{"compound": "monoclinic Al2GaN3", "space_group": "Cm", "system": "-3.6% [100] uniaxial strain, lateral dimensions fixed", "method": "GLLB-SC", "mean electron mass [electron masses]": 0.29}
{"compound": "BaTiO3", "space_group": "Amm2", "system": "-2.4% biaxial strain in the (001) plane", "method": "PBEsol", "mean electron mass [electron masses]": 0.63, "observed": "unstrained BaTiO3 (phase not stated): electron mass 10 m_e (smallest effective mass, slightly oxygen-deficient)"}